First-principles data

Within transition-state theory on ωB97M-V//r2SCAN+rVV10, the reaction [C5H9O2]* + Hf(NMe2)4 → NMe2* + [C5H9O2]Hf(NMe2)3 (Hf(NMe2)4 = tetrakis(dimethylamido)hafnium) at a full inhibitor layer of pivalic acid (bound by tBuCOOH + NH2* → C5H9O2* + NH3; 3.4 per nm²) on amorphous Si3N4, surface groups: 4.3 NH2/nm² + 4.3 NH/nm² (1.16 nm² cell, gas at 10 Pa) (remark: not checked against measurements; from a constrained structure, not a true saddle; its edge-sharing tetrahedra may be unusually reactive; one patch of a glass that a learned potential made; other bonds change too; the final products' energy is unknown; the slab has a lower form; with estimated vibrations) is found to have a log10 of the net rate per site in s⁻¹ at 150 °C, for this reaction in the absence of competing ones of -66.4, a log10 of the net rate per site in s⁻¹ at 250 °C, for this reaction in the absence of competing ones of -55.0 and a log10 of the net rate per site in s⁻¹ at 350 °C, for this reaction in the absence of competing ones of -47.2.

The reaction O-H* + Ru(cymene)(chd) → O-Ru(chd)(cymene·H)* (Ru(cymene)(chd) = (1,3-cyclohexadiene)(p-cymene)ruthenium) at a full inhibitor layer of (dimethylamino)trimethylsilane (bound by SiMe3(NMe2) + H* → SiC3H9* + C2H7N; 2.8 per nm²), less one molecule per cell, on amorphous SiO2 with 4.1×10¹⁴ OH/cm² (1.45 nm² cell, gas at 10 Pa) was studied in transition-state theory on optB88-vdW//r2SCAN+rVV10 (remark: not checked against measurements; one patch of a glass that a learned potential made; the product can fall back, so it assumes a further step that takes 1 s; the slab has a lower form; with estimated vibrations), where its log10 of the net rate per site in s⁻¹ at 150 °C, for this reaction in the absence of competing ones equals -18.1, its log10 of the net rate per site in s⁻¹ at 250 °C, for this reaction in the absence of competing ones equals -17.8 and its log10 of the net rate per site in s⁻¹ at 350 °C, for this reaction in the absence of competing ones equals -17.5.